First-principles data

We ran MACE-MPA-0 (machine-learned potential) on tetragonal Cr7Mo [I4/mmm] (at 6 gigapascals) and found that its bulk modulus is 255 GPa. When orthorhombic B4MoNbReV [Amm2] ((100) biaxial strain, ε = -0.5%) is calculated with PET-OMAD-S (machine-learned potential), the volume is 9.9 Å³ per atom. When tetragonal MoNb2Ru [P4/mmm] is calculated with r2SCAN+rVV10, the density of states within about 0.2 eV of the Fermi level is 0.417 states/eV per atom. When tetragonal AgO4SbZn [I-4] is calculated with SevenNet-0 (machine-learned potential), the bulk modulus is 42 GPa.